Task: estimate the vdW-DF result for the Al$_2$IrLa (11-20) surface (R3m, #160) (6.5 Å slab).
Answer: N(E) within ~0.2 eV of E$_F$ 0.725 states/eV per atom

Task: estimate the PBEsol result for the Ni$_8$Co$_3$ (100) surface (C2/m, #12) (3.8 Å slab).
Answer: N(E) within ~0.2 eV of E$_F$ 1.501 states/eV per atom, DOS spin polarization near E$_F$ -76.47 % and maximum local spin moment 1.890 μB

Q: What does AM05 give for a neutral Nb-site vacancy (14-fold site) in ordered Ta$_{0.5}$Nb$_{0.5}$W$_{1.75}$Mo$_{0.25}$ (P3m1, #156) (36-atom supercell, referenced to the pure elements) (remark: doubtful: it includes the strain energy of another functional's geometry)?
A: The formation enthalpy is 4.89 eV.

Task: estimate the PBEsol result for the ordered Sn$_{0.5}$Ge$_{0.5}$Se$_{0.5}$Te$_{0.5}$ (010) surface (R3m, #160) (4.2 Å slab).
Answer: electron affinity (EA) 3.92 eV

Task: estimate the r2SCAN result for Pd on the Cu site (next to 4 Cr and 8 Pt) in Cu$_3$Pt$_4$Cr (C2/m, #12) (on 1 of 12 sublattice sites).
Answer: substitution energy E$_{sub}$ 0.24 eV

Task: estimate the r2SCAN+rVV10 result for FeNb$_3$Ta$_2$ (Cm, #8) (remark: doubtful: it includes the strain energy of another functional's geometry).
Answer: ΔE$_f$ 0.05 eV per atom

Task: estimate the BEEF-vdW result for Ir3Si (I4/mcm).
Answer: N(E) within ~0.4 eV of E$_F$ 0.638 states/eV per atom

Q: What does HSE06 give for the Bi$_2$HgSn$_2$ (001) surface (P-1, #2) (11.5 Å slab)?
A: The N(E) within ~0.2 eV of E$_F$ is 0.480 states/eV per atom.